Computed values

ordered Ga₀.₅In₀.₅N (No. 123) was studied in PBE, where its atomic volume equals 11.6 Å3/atom. PbCdSn₂S₄ (No. 12) (-1.5% isotropic strain within the (100) plane) was studied in MACE-MPA-0 (machine-learned potential), where its atomic volume equals 25.0 Å3/atom.